Calculated properties

Crystal	Symmetry	Case	Functional	Remark	Result
HfTi3Pd2	P4mm, no. 99	-	HSE06	-	density of states within about 0.4 eV of the Fermi level 0.529 states/eV per atom
Nb5Ir7	Pmm2, no. 25	neutral niobium vacancy (site 1 of 3), 24-atom supercell	HSE06	-	density of states within about 0.4 eV of the Fermi level 0.607 states/eV per atom
LaRhPF	P4/nmm, no. 129	neutral fluorine vacancy, 32-atom supercell	r2SCAN	-	density of states within about 0.4 eV of the Fermi level 0.503 states/eV per atom
B3NPAs	Cm, no. 8	-	optB86b-vdW	-	density of states within about 0.4 eV of the Fermi level 0.076 states/eV per atom
TaS2	R-3m	W substituting for Ta, 1 in 8	r2SCAN+rVV10	-	density of states within about 0.4 eV of the Fermi level 0.453 states/eV per atom
YLuHf4C3N3	P2/m, no. 10	-	r2SCAN	-	density of states within about 0.4 eV of the Fermi level 0.146 states/eV per atom; energy of mixing from Y2Hf4C3N3 and Lu2Hf4C3N3 in the P2/m structure 11.04 meV/atom
dimagnesium silicide	Pnma, no. 62	gallium at the silicon position, substitution level 1/16	MS-PBEl	-	density of states within about 0.4 eV of the Fermi level 0.219 states/eV per atom
Mg2Rh2Al	P4/mbm, no. 127	-	HSE03	-	density of states within about 0.4 eV of the Fermi level 0.217 states/eV per atom
A15 Mo3Ge	-	indium at the germanium position, substitution level 1/8	HSE06	doubtful: the average over energy may be far from the value at the Fermi level itself, and can even change the other way	density of states within about 0.4 eV of the Fermi level 0.404 states/eV per atom
CaPtAs	P-6m2, no. 187	neutral platinum on the arsenic site, 24-atom supercell	LAK	-	density of states within about 0.4 eV of the Fermi level 0.460 states/eV per atom
Nb3Sb	Pm-3n, no. 223	-	optB88-vdW	doubtful: the average over energy may be far from the value at the Fermi level itself, and can even change the other way	density of states within about 0.4 eV of the Fermi level 0.768 states/eV per atom
MgRuSi4	Fmmm	neutral Si interstitial, 24-atom cell	r2SCAN+rVV10	doubtful: the cell, or its vacuum, may be too small for this result	density of states within about 0.4 eV of the Fermi level 0.203 states/eV per atom